DFT results

With r2SCAN, we obtain for COSc<sub>4</sub> (No. 74) a density of states at the Fermi level of 0.68 per eV per atom.